- B2InNb2 (space group Cmmm): HSE elastic Debye temperature 465.9 K